Calculated properties

Q: What does r2SCAN shifted to the HSE06 gap give for RuIn3Na4O8 (R-3m)?
A: The refractive index in the long-wavelength limit is 1.95, the optical dielectric constant is 3.79, the refractive index at a wavelength of 589 nm is 2.08, the optical birefringence (λ → ∞) is 0.150, the Δn(589 nm) is 0.273 and the direct absorption onset at α = 1 μm⁻¹ is 2.17 eV.

Task: estimate the r2SCAN+rVV10 shifted to the HSE06 gap result for C12H16O3S (P21).
Answer: refractive index in the long-wavelength limit 1.71, optical dielectric constant 2.92, refractive index at a wavelength of 589 nm 1.74, optical birefringence (λ → ∞) 0.120, Δn(589 nm) 0.135 and Abbe number V_d 32

Task: estimate the r2SCAN shifted to the HSE06 gap result for NpCs2O2F4 (C2/m).
Answer: refractive index in the long-wavelength limit 1.59, optical dielectric constant 2.54, refractive index at a wavelength of 589 nm 1.61, optical birefringence (λ → ∞) 0.144, Δn(589 nm) 0.149 and Abbe number V_d 65

Q: What does r2SCAN shifted to the HSE06 gap give for PtK4O4 (C2/m)?
A: The refractive index in the long-wavelength limit is 2.00, the optical dielectric constant is 3.98, the refractive index at a wavelength of 589 nm is 2.01, the optical birefringence (λ → ∞) is 0.453, the Δn(589 nm) is 0.834 and the direct absorption onset at α = 1 μm⁻¹ is 1.52 eV.